Computed values

SrAg₂Si₂ (I4/mmm), averaged over orientations, single crystal with fully diffuse surfaces by RPBE + a Boltzmann size-effect model (remark: not checked against measurements; its bulk resistivity comes from a calculation that missed its lab check) -> square-wire resistivity at 295 K (5 nm wide) 43.5 μΩ cm, square-wire resistivity at 295 K (10 nm wide) 27.5 μΩ cm, square-wire resistivity at 295 K (20 nm wide) 19.3 μΩ cm, square-wire resistivity at 295 K (50 nm wide) 14.5 μΩ cm